Simulation summary

O6RuSr2Zr (I4/m), neutral Sr monovacancy, 30-atom supercell, elemental reference states | r2SCAN | formation energy 5.92 eV
4H-ZnS (P63mc), neutral Zn vacancy (site 2 of 2), 32-atom cell, Zn-rich | PW91 (remark: doubtful: it includes the strain energy of another functional's geometry) | formation energy 4.08 eV